Compound & Space group & System & Functional & Remark & Result \\
\hline
IrSbSe4 & P-1 & - & r²SCAN+rVV10 & - & mass density 7.38 g/cm³; E_compound − E_competing phases 110 meV atom⁻¹; E_coh per atom 3.76 eV/atom \\
Rh3Si5 & P21/c & - & r2SCAN & - & elastic shear modulus 99 GPa; Young's modulus E 249 GPa \\
Pd7InGa2 & I4/mmm & - & r²SCAN+rVV10, with independent particles & - & imaginary refractive index k of the film at 193 nm 1.38; Re(ñ) of the film at 193 nm 1.23; thickness giving an optical density (OD) of 3 at a wavelength of 193 nm 80 nm \\
zinc-blende GeSi & F-43m & - & DD-RSH-CAM with spin-orbit coupling & - & calculated DD-RSH-CAM minimum direct gap minus fundamental gap 1.50 eV \\
Na2CuFeO4 & P2/m & - & Boltzmann equation in the hybrid HSE06 & - & proportion of lattice thermal conductivity due to interband phonon tunnelling at room temperature (Boltzmann transport, HSE06) 3.31 %; mean relative phonon linewidth at room temperature (HSE06) 1.8 % \\
SrSnTeO6 & P312 & - & HSE06 & - & volume per atom 15 Å³/atom \\
ordered CdSe0.25S0.75 & Pmn21 & - & strained cells' stresses (r²SCAN+rVV10) & - & longitudinal elastic modulus (AMSET input) 81 GPa \\
HgZnSeS & R3m & - & AMSET without the carriers' screening of phonons (r²SCAN's bands fitted to HSE06's, with spin-orbit coupling) & - & ratio of POP to total scattering rate for electrons in the pristine crystal at T = 900 K 96 %; AMSET peak σS² along the most favourable axis divided by σS² along the least favourable axis at equal n-type doping and 900 K 1.1; maximum n-type power factor along the best axis at 900 K (AMSET) 4.5 μW/(cm K²); σ (AMSET, n_e = 10¹⁹ cm⁻³, T = 900 K) 123 S/cm; electron mobility at n = 10¹⁹ cm⁻³ and 900 K (AMSET) 77 cm²/(V s) \\
Ba3ZnTa2O9 & P-3m1 & (10-10) surface plane & r²SCAN+rVV10 & - & surface energy per unit area 1.4 J/m^2 \\
Hf8Ni4N & Imma & - & r2SCAN & - & mass density 12.73 g/cm³; E_compound − E_competing phases 32 meV atom⁻¹; E_coh per atom 6.33 eV/atom; total DOS at the Fermi energy 0.68 per eV per atom \\
Ca7Pb3N2 & Cmmm & - & r2SCAN & - & bulk modulus B_0 49 GPa \\
TiV6Ge & Pm-3 & - & r2SCAN & - & mass density 6.45 g/cm³; E_compound − E_competing phases 86 meV atom⁻¹; E_coh per atom 4.73 eV/atom; total DOS at the Fermi energy 1.12 per eV per atom \\
GePN3 & Cc & - & r²SCAN with independent particles and HSE06's gap, at 589 nm & - & birefringence Δn at 589 nm for a photon energy below the direct gap 0.104; real part of the refractive index at 589 nm (provided the direct gap exceeds the photon energy) 2.05 \\
TiTaSbO6 & P-1 & gap: HSE06, wavelength: 365, pitch: 164, height: 292 & an index that was given by hand & with an index that was given by hand & zone efficiency of a planar lens at 365 nm 90.4 %; Re(ñ) of the film at 365 nm 2.80; imaginary refractive index k of the film at 365 nm 0.00 \\
ScRh6GeP3 & P-6 & - & r2SCAN & - & formation enthalpy -0.9 eV/atom \\
Sb4Te3 & R-3m & - & r²SCAN+rVV10 & - & mass density 6.41 g/cm³; E_compound − E_competing phases 2 meV atom⁻¹; E_coh per atom 2.76 eV/atom; total DOS at the Fermi energy 0.04 per eV per atom \\
In4Se & I4/m & (110) surface & r²SCAN+rVV10 & perhaps lowered by a distortion & surface energy per unit area 0.4 J/m^2 \\
LiCa3Si2N5 & C2/c & - & DD-r²SCANH & - & excess of the smallest direct bandgap over the fundamental bandgap at the DD-r2SCANH level 0.01 eV \\
ordered In0.25Ga0.75Te & I422 & - & r2SCAN & - & mass density 5.82 g/cm³; E_compound − E_competing phases 158 meV atom⁻¹; E_coh per atom 2.79 eV/atom \\
Sr3Al2O6 & I4/mmm & (001) surface plane & r²SCAN+rVV10 & - & surface energy per unit area 0.9 J/m^2 \\
Sm3Co6Sn5 & Immm & - & PBEsol & - & mass density 9.20 g/cm³; E_compound − E_competing phases 53 meV atom⁻¹; total DOS at the Fermi energy 0.95 per eV per atom \\
AuSn5As4 & I4/mmm & (110) surface plane & r2SCAN & - & WF 4.5 eV \\
Fe3GaSi2 & P4/mmm & (103) surface, no spin & r2SCAN & - & surface energy per unit area 2.1 J/m^2 \\
RbCO2N3 & Pm & - & G0W0 with spin-orbit coupling & - & calculated energy band gap 7.3 eV \\